First-principles data

According to r²SCAN, a neutral N interstitial defect in MgZr2In in I4/mmm, no. 139 (32-atom cell, μi = μi(pure element)) has an energy of formation of -2.6 eV.
At the PBEsol level, neutral antisite Sc on the In sublattice in ScIrCoIn in F-43m, no. 216 (32-atom cell, μi = μi(pure element)) shows an energy of formation of -1.0 eV.
According to SevenNet-0 (machine-learned potential), a neutral P interstitial in In2Al2N3P in Pm (32-atom cell, from the pure elements) has an energy of formation of 1.6 eV.
At the r2SCAN+D4 level, a neutral Sr vacancy in SrPO3F in P21/c (24-atom cell, from the pure elements) shows an energy of formation of 12.1 eV.
According to SCAN, a neutral Zn-on-Pd antisite (next to 4 Cu, 6 Pd and 4 Zn) in Pd3CuZn2 in P4/mmm (24-atom cell, from the pure elements) (remark: doubtful: it includes the strain energy of another functional's geometry) has an energy of formation of 0.8 eV.
At the r²SCAN level, a neutral missing Cu atom (next to 4 Cu, 4 Ga and 4 Pd) in Pd3Cu3Ga2 in Pmmm, no. 47 (32-atom cell, μi = μi(pure element)) shows an energy of formation of 0.7 eV.
At the PBEsol level, neutral antisite Ni on the Mg sublattice in Mg2Ni3In3 in P63/mcm, no. 193 (32-atom cell, μi = μi(pure element)) shows an energy of formation of 0.5 eV.
At the PBEsol level, neutral antisite Mg on the Se sublattice in MgSe2 in R-3m, no. 166 (Se-rich environment, 24 atoms per supercell) shows an energy of formation of 3.4 eV.
According to vdW-DF, a neutral missing P atom (site 2 of 2) in Al4NP2As in Pmm2, no. 25 (32-atom cell, μi = μi(pure element)) (remark: doubtful: it includes the strain energy of another functional's geometry) has an energy of formation of 3.1 eV.
According to PBEsol, a neutral missing Nb atom (site 4 of 6) in ordered NbAs0.125P0.875 in Amm2, no. 38 (32-atom cell, μi = μi(pure element)) has an energy of formation of 4.6 eV.
At the HSE06+D3(BJ) level, a neutral missing Ga atom (site 3 of 4) in In2Ga2SSe3 in P1, no. 1 (32-atom cell, μi = μi(pure element)) (remark: doubtful: it includes the strain energy of another functional's geometry) shows an energy of formation of 2.9 eV.
At the PBEsol level, a neutral missing Se atom (site 2 of 2) in ordered CdS0.5Se0.5 in Pmm2, no. 25 (24-atom cell, μi = μi(pure element)) shows an energy of formation of 2.8 eV.
At the r²SCAN level, a neutral Bi vacancy in Na3Ba3PBi2 in P31m (27-atom cell, from the pure elements) (remark: doubtful) shows an energy of formation of 3.8 eV.
According to vdW-DF2, a neutral B interstitial defect in La2Pd2Au3 in C2/m, no. 12 (28-atom cell, μi = μi(pure element)) (remark: doubtful: it includes the strain energy of another functional's geometry) has an energy of formation of 2.8 eV.
According to r2SCAN+rVV10, a neutral missing Fr atom in FrTl2Cl3 in I4/mmm, no. 139 (30-atom cell, μi = μi(pure element)) has an energy of formation of 4.8 eV.
According to PET-OMAD-S (machine-learned potential), a neutral Mg-on-Pt antisite in MgPtAs in F-43m (48-atom cell, from the pure elements) has an energy of formation of 1.2 eV.